Rh5GaS8 (space group F222), neutral H_i center, 28-atom simulation cell, with respect to the elemental phases | DFT-r2SCAN | formation energy -0.28 eV
RbKMg2Bi2 (space group P4mm), neutral Mg vacancy, 24-atom cell, from the pure elements | DFT-HSE06 (remark: doubtful: it includes the strain energy of another functional's geometry) | formation energy 2.51 eV
InGa6Sb7 (space group P1), neutral v_Ga center (site 4 of 6), 28-atom simulation cell, with respect to the elemental phases | PET-OMAD-S+D3(BJ) (machine-learned potential) | formation energy 1.84 eV
Hf4C3Ge (space group P6_3/mmc), neutral v_Hf center (3-fold site), 48-atom simulation cell, with respect to the elemental phases | DFT-PBEsol (remark: doubtful) | formation energy 5.76 eV
Ru4IrNiAl4 (space group P4mm), neutral Ir vacancy, 40-atom cell, from the pure elements | DFT-r2SCAN | formation energy 1.25 eV
Na2B2Se7 (space group P-1), neutral v_Se center (site 2 of 4), 44-atom simulation cell, with respect to the elemental phases | MACE-MPA-0+D3(BJ) (machine-learned potential) | formation energy 0.73 eV
YGaAl2N4 (space group Pm), neutral v_N center (next to 1 Al, 2 Ga and 1 Y), 32-atom simulation cell, with respect to the elemental phases | DFT (LDA) (remark: doubtful: it includes the strain energy of another functional's geometry) | formation energy 3.51 eV
Ta2Nb2TiC5 (space group R3m), neutral Ta_Nb center (site 1 of 2), 40-atom simulation cell, with respect to the elemental phases | r2SCAN+rVV10+SOC (remark: doubtful: it includes the strain energy of another functional's geometry) | formation energy -0.09 eV